{"formula": "CaV3O8", "sg": "C2/m", "case": "(110) facet, film 9.3 angstroms in thickness", "xc": "LDA+U", "net magnetic moment [μB/atom]": 0.08}
{"formula": "Ir6CoGa5", "sg": "Immm", "case": "Va_{Ga}[0] defect (site 3 of 3), 24-atom supercell", "xc": "PBEsol", "density of states within about 0.4 eV of the Fermi level [states/eV per atom]": 0.578, "spin polarisation near the Fermi level [%]": -28.79, "net spin moment of the cell [μB]": 4.765, "largest spin moment on one atom [μB]": 1.769}
{"formula": "Ta", "sg": "Im-3m", "case": "(001) surface, 4.9 Å film", "xc": "HSE06", "density of states within about 0.2 eV of the Fermi level [states/eV per atom]": 0.688}
{"formula": "Ta2CN", "sg": "P-6m2", "case": "O_{N} defect (site 2 of 2), dopant: O, 8.33%", "xc": "r²SCAN", "density of states within about 0.4 eV of the Fermi level [states/eV per atom]": 0.452}